Crystal	Symmetry	Theory	Energy relative to the composition-weighted average of ZrMnZn4 and ZrMnCu4 in their F-43m forms [meV/atom]	G_H [GPa]	E_VRH [GPa]	Highest Γ-point phonon frequency of the simulation cell [cm^-1]	Hill-averaged Poisson ratio	Longitudinal wave velocity of the polycrystalline aggregate [km/s]
ZrMnZn3Cu	R3m	PBEsol	-26.35	69.18	176.3	337.2	0.274	5.282